Calculated properties

When gamma-manganese sulfide (space group P6₃mc) is calculated with r2SCAN, the largest atomic magnetic moment is 4.14 μB, the J_s is 0.00 T and the energy advantage of parallel spin alignment over the best alternative arrangement is -173 meV per magnetic atom. In experiments on MnS (P63mc), the ordered moment is 5 μB (wurtzite, for Mn).
We ran r2SCAN+rVV10 on In₄TlS₅Br (space group Pmn2₁) and found that its K_0 is 45 GPa.
When ilmenite SnTiO₃ is calculated with HSE06+D3, the net spin moment is 0.00 μ_B/atom.
When the (0001) facet of hexagonal GST124 is calculated with r2SCAN+rVV10, the E_vac − E_VBM is 5.05 eV.